Calculated properties

## Nb₃As₃I₂Br [Cm, no. 8]
MACE-MPA-0 (machine-learned potential) results
remark: doubtful: the cell and its end members may not have kept one structure
energy of mixing from NbAsI and NbAsBr in the Cm structure: 3.372 meV/atom